Computed values

With r²SCAN+rVV10, we obtain for trigonal Ta2C(01-11) on top of monoclinic HgCdO2(010) a shortest distance across of 1.96 Å and an interface dipole of 0.627 eV.
Calculations on P-3m1 HfS2(0001) on P63/m Si3N4(0001) with r²SCAN+rVV10 yield a work of separation of 1.24 J/m², a shortest distance across of 2.10 Å and an interface dipole of -0.411 eV.
Calculations on a trigonal ZrTe2(0001)/tetragonal SnF4(001) Schottky contact with r²SCAN+rVV10 with HSE06 band edges (remark: this method failed a lab check: a barrier's change between two metals on one substrate) yield an electron barrier of 0.0376 eV and a hole barrier of 5.51 eV.
With r²SCAN+rVV10 with HSE06 band edges, we obtain for P63/mmc GaS(0001) on C2/m AlNbO4(001) a valence offset (film less substrate) of 2.08 eV and a conduction offset (film less substrate) of -0.757 eV.
Calculations on TlPbBiMg3In2O12 (R3) with HSE06 yield a calculated band gap of 2.08 eV.
Calculations on P-3m1 Mg3Sb2(10-11) on P-3m1 La2O2S(0001) with r²SCAN+rVV10 yield a work of separation of 0.719 J/m², a shortest distance across of 1.97 Å and an interface dipole of 0.823 eV.
Calculations on trigonal ZrS2(0001) on top of monoclinic AlNbO4(001) with r²SCAN+rVV10 yield a work of separation of 0.319 J/m², a shortest distance across of 3.07 Å and an interface dipole of -0.113 eV.
With r²SCAN+rVV10 with HSE06 band edges, we obtain for P63/mmc Ru(0001) on R-3m B6O(0001) (remark: this method failed a lab check: a barrier's change between two metals on one substrate) an electron barrier of 0.945 eV and a hole barrier of 1.86 eV.
With r²SCAN+rVV10 with HSE06 band edges, we obtain for tetragonal MgF2(110) on orthorhombic Ca2GeO4(101), fit 2 a valence offset (film less substrate) of -4.06 eV and a conduction offset (film less substrate) of 0.120 eV.
Calculations on rhombohedral Al2O3(01-12) on rhombohedral TeO3(01-12) with r²SCAN+rVV10 with HSE06 band edges yield a valence offset (film less substrate) of -0.242 eV and a conduction offset (film less substrate) of 4.81 eV.
With HSE06+SOC, we obtain for Zn0.25Cd0.75Se/Cd0.25Mg0.75Se on Zn0.25Cd0.75Se(001) an electron barrier from the first layer into the second of 0.762 eV, a hole barrier from the first layer into the second of 0.552 eV, a calculated first layer's gap of 1.54 eV and a calculated second layer's gap of 2.85 eV.
Calculations on AlGaCu2O4 (P2/m, no. 10) (partner: Ag(001), face: (1 0 1)) with r²SCAN+rVV10 yield a work of adhesion to Ag(001) by r2SCAN+rVV10 of 1.73 J/m² and a wetting ratio with Ag(001) by r2SCAN+rVV10 of 0.68.
With r²SCAN+rVV10, we obtain for hexagonal NbN(10-10) on top of hexagonal AlN(10-10) a shortest distance across of 1.54 Å and an interface dipole of 0.645 eV.
Calculations on nickel beryllide (Pm-3m, no. 221) with r2SCAN yield a formation energy of -0.46 eV per atom.
Calculations on cubic LiBr(100) on top of cubic K2Se(111) with r²SCAN+rVV10 yield a work of separation of 0.163 J/m², a shortest distance across of 3.38 Å and an interface dipole of 0.110 eV.
With r2SCAN, we obtain for LuNa3F6 (R3, no. 146) a bulk modulus of 46 GPa.
With r²SCAN+rVV10, we obtain for cubic SrF2(110) on top of cubic AlAs(110) a work of separation of 1.10 J/m², a shortest distance across of 1.81 Å and an interface dipole of -3.27 eV.
Calculations on a cubic Co2MnSi(110)/cubic Mg2GeO4(110) Schottky contact with r²SCAN+rVV10 with HSE06 band edges (remark: this method failed a lab check: a barrier's change between two metals on one substrate) yield an electron barrier of 1.96 eV and a hole barrier of 3.29 eV.
With r²SCAN+rVV10, we obtain for trigonal Ta2C(10-10) on top of hexagonal InN(10-10), fit 2 a shortest distance across of 2.00 Å and an interface dipole of -0.173 eV.
With r²SCAN+rVV10, we obtain for I4/mcm Ta2B(001) on F-43m BeTe(110), fit 2 (remark: this method failed a lab check: work of separation) a work of separation of 2.06 J/m².
Calculations on Fm-3m CaF2(111) on P63/m Si3N4(0001) with r²SCAN+rVV10 with HSE06 band edges yield a valence offset (film less substrate) of -5.08 eV and a conduction offset (film less substrate) of -1.38 eV.
Calculations on hexagonal BeO(10-10) on orthorhombic BaCO3(001), fit 3 with r²SCAN+rVV10 with HSE06 band edges yield a valence offset (film less substrate) of -1.60 eV and a conduction offset (film less substrate) of 1.73 eV.
With r²SCAN+rVV10, we obtain for ZrDyP2 (R-3m, no. 166) (partner: Al(111)) a work of adhesion to Al(111) by r2SCAN+rVV10 of 1.13 J/m², a wetting ratio with Al(111) by r2SCAN+rVV10 of 0.51 and an energy of the interface with Al(111) by r2SCAN+rVV10 of 0.99 J/m².
With r²SCAN+rVV10, we obtain for cubic Ba3SnO(111) on top of tetragonal Mo2N(100) a work of separation of 1.88 J/m², a shortest distance across of 2.75 Å and a contact potential of -1.47 eV.
Calculations on an In0.1875Ga0.8125As0.25Sb0.75/In0.5Al0.125Ga0.375As0.6875Sb0.3125 heterostructure, pseudomorphic on GaSb(001) with HSE06+SOC yield a hole barrier from the first layer into the second of 0.238 eV and a calculated first layer's gap of 0.313 eV.
Calculations on trigonal HfS2(0001) on rhombohedral Ga2O3(0001) with r²SCAN+rVV10 with HSE06 band edges yield a valence offset (film less substrate) of 0.324 eV and a conduction offset (film less substrate) of -2.46 eV.
Calculations on cubic KCl(110) on top of rhombohedral CuInO2(01-12) with r²SCAN+rVV10 yield a work of separation of 0.769 J/m², a shortest distance across of 2.59 Å and an interface dipole of -1.48 eV.
With r²SCAN+rVV10 with HSE06 band edges, we obtain for a cubic Al(100)/hexagonal PbI2(0001) Schottky contact (remark: this method failed a lab check: a barrier's change between two metals on one substrate) an electron barrier of -0.112 eV and a hole barrier of 2.31 eV.
Calculations on cubic RuAl(110) on top of cubic NbIr3(100) with r²SCAN+rVV10 yield a work of separation of 5.30 J/m², a shortest distance across of 2.48 Å and a contact potential of -0.250 eV.
Calculations on Ti3P (I-4, no. 82) with r2SCAN yield a bulk modulus of 153 GPa.
Calculations on cubic CaF2(110) on rhombohedral Y6WO12(01-12) with r²SCAN+rVV10 with HSE06 band edges yield a valence offset (film less substrate) of -2.79 eV and a conduction offset (film less substrate) of 2.29 eV.
Calculations on tetragonal TbAsO4(100) on top of rhombohedral CdCN2(11-20) with r²SCAN+rVV10 yield a work of separation of 0.666 J/m², a shortest distance across of 2.14 Å and an interface dipole of 0.955 eV.